Calculated properties

crystal, case, method, remark, mean length of the stretching bonds [Å], Cartesian force constant between the bond's two atoms (along the bond) [eV/Å²], share of the named motion in the band [%]
a-InGaZnO4 with 6.9 surface OH sites per nm², "band of the symmetric Mo-O stretch of O bonded to Ga and Mo (mixed with the Ga-O stretch of O bonded to Ga and Mo; one mode per cell) at the reacting site after the step O-H* + O-MoO2Cl* → (O)2MoO2* + HCl (earlier: MoO2Cl2 binds at O-H and loses Cl as HCl), simulation cell of 1.2 nm²", r²SCAN+rVV10, "one small patch, and a learned potential made the glass; the product may have lower forms", 1.846, 24.9, 57